Simulation summary

aqueous [Ti(C3H2O4)(H2O)4]⁺, octahedral, doublet, ligand bound by 2 carboxyl O; ligand, in any protonation state: malonate by ωB97M-V/SMD//B3LYP-D4 with no outer waters -> intrinsic atomic orbital charge on Ti 1.44 e, intrinsic atomic orbital charge on the malonate ligand -1.26 e, mean intrinsic atomic orbital charge per water ligand 0.21 e, intrinsic atomic orbital charge on the most positive H 0.447 e, spin population on Ti 0.97